First-principles data

At the r2SCAN level, K on In's site in bixbyite In2O3 (space group Ia-3) (on the 8a site with 6 O neighbours at a mean 2.18 Å) (remark: the spin is unsure; this charge state isn't settled) shows a local magnetic moment on the K atom in charge state +1, within its PAW sphere of 0.00 μB.